Task: estimate the r2SCAN ΔSCF on r2SCAN+rVV10 geometries result for a surface In atom (bonded to 4 O, and to O of the adsorbate; 0.7 Å below the adsorbate-free surface's top heavy atom) beside the adsorbed product of the step O-In(acac)2* + H2O → O-In(OH)(acac)* + Hacac (earlier: In(acac)3 binds at O-H and loses acac as Hacac) on amorphous InGaZnO4 with a surface OH density of 6.9 nm⁻² (0.86 nm⁻² coverage) (remark: its lab check passed, but had no case like this; one small patch, and a learned potential made the glass; the surface is metastable, as it has a lower form; the product may have lower forms).
Answer: XPS chemical shift of In 3d5/2 from the substrate component 0.05 eV, In 3d5/2 BE shift from the substrate line (initial-state part only) -0.33 eV and final-state relaxation term in BE(In 3d5/2) − BE(substrate In 3d5/2) 0.38 eV

Task: estimate the HSE06 ΔSCF on r2SCAN+rVV10 geometries result for an In atom (in C2H6In; bonded to 2 C, and to 2 O of the surface) of the adsorbed product of the step O-H* + InMe3 → O-InMe2* + CH4 on α-quartz SiO2(10-10) (vicinal silanol density 7.6 nm⁻²) (0.76 nm⁻² coverage) (remark: not checked against measurements; the product may have lower forms).
Answer: In 3d5/2 CLS w.r.t. In bound to 3 C in gaseous Me3In 0.14 eV

Q: What does HSE06 ΔSCF on r2SCAN+rVV10 geometries give for a surface In atom (bonded to 3 As, and to S of the adsorbate; 0.2 Å below the adsorbate-free surface's top heavy atom) beside the adsorbed product of the step H2S → SH* + H* (H2S dissociates at a bond to H) on clean InAs(110) (0.64 nm⁻² coverage) (remark: its lab check passed, but had no case like this; the product may have lower forms)?
A: The XPS chemical shift of In 3d5/2 from the substrate component is -0.05 eV.

Task: estimate the r2SCAN ΔSCF on r2SCAN+rVV10 geometries result for an In atom (in C2H6In; bonded to 2 C, and to O of the surface) of the adsorbed product of the step InMe3 → InMe2* + Me* on Ru(0001) surface with a 1/4 ML p(2×2) oxygen adlayer in hcp hollow sites (0.99 nm⁻² coverage) (remark: not checked against measurements; the product may have lower forms).
Answer: work-function-corrected In 3d5/2 core-level shift relative to In bonded to 3 C in gaseous InMe3 (adsorbate-free surface Φ added) 0.15 eV, initial-state part of the In 3d5/2 shift (relative to In bonded to 3 C in gaseous InMe3, after adding the adsorbate-free surface's work function) 2.20 eV and final-state (screening) part of the In 3d5/2 shift (relative to In bonded to 3 C in gaseous InMe3, after adding the adsorbate-free surface's work function) -2.05 eV

Task: estimate the PBEsol ΔSCF on r2SCAN+rVV10 geometries result for an In atom (bonded to 3 C, and to N of the surface) of intact adsorbed InMe3 on clean GaN(10-10) (1.01 nm⁻² coverage) (remark: not checked against measurements; at best metastable, as a reacted form is lower).
Answer: In 3d5/2 CLS w.r.t. In bound to 3 C in gaseous Me3In -1.84 eV

Q: What does PBEsol ΔSCF on r2SCAN+rVV10 geometries give for a surface In atom (bonded to 2 As, and to F and Cl of the adsorbate; 0.7 Å below the adsorbate-free surface's top heavy atom) beside reacted ClF3 (split into Cl (on As and In), F (on Ga), F (on In) and F (on Ga and In)) on clean In0.5Ga0.5As(110) (0.69 nm⁻² coverage) (remark: its lab check passed, but had no case like this; the alloy is an ordered stand-in; other products may be lower)?
A: The XPS chemical shift of In 3d5/2 from the substrate component is 0.51 eV.

Q: What does r2SCAN ΔSCF on r2SCAN+rVV10 geometries give for a surface In atom (bonded to 5 O, and to S of the adsorbate; 1.4 Å below the adsorbate-free surface's top heavy atom; one of 2 alike) beside the adsorbed product of the step OH* + H2S → SH* + H2O on bixbyite (Ia-3) In2O3 with a hydroxylated (111) face carrying bridging OH at an areal density of 3.4 nm⁻² (0.56 nm⁻² coverage) (remark: its lab check passed, but had no case like this; the product may have lower forms)?
A: The XPS chemical shift of In 3d5/2 from the substrate component is 0.21 eV, the In 3d5/2 BE shift from the substrate line (initial-state part only) is 0.21 eV and the final-state relaxation term in BE(In 3d5/2) − BE(substrate In 3d5/2) is 0.00 eV.

Task: estimate the HSE06 ΔSCF on r2SCAN+rVV10 geometries result for an In atom (in C2H6In; bonded to 2 C, and to 2 Ge of the surface) of the adsorbed product of the step InMe3 → InMe2* + Me* on pristine p(2×2)-reconstructed Ge(100) with buckled dimers (0.78 nm⁻² coverage) (remark: not checked against measurements; the product may have lower forms).
Answer: In 3d5/2 CLS w.r.t. In bound to 3 C in gaseous Me3In -1.95 eV

Task: estimate the r2SCAN ΔSCF on r2SCAN+rVV10 geometries result for a surface In atom (bonded to 3 P, and to Cl of the adsorbate; 0.3 Å below the adsorbate-free surface's top heavy atom) beside reacted Si2Cl6 (split into Cl5Si2 (on P) and Cl (on In)) on bare InP(110) (coverage 0.68 per nm²) (remark: its lab check passed, but had no case like this; other products may be lower).
Answer: XPS chemical shift of In 3d5/2 from the substrate component 0.08 eV, In 3d5/2 BE shift from the substrate line (initial-state part only) -0.21 eV and final-state relaxation term in BE(In 3d5/2) − BE(substrate In 3d5/2) 0.29 eV